{"compound": "IrCuAl6", "space_group": "P-6m2", "method": "revTPSS", "D(E) averaged from about 0.2 eV below to about 0.2 eV above EF [states/eV per atom]": 0.327}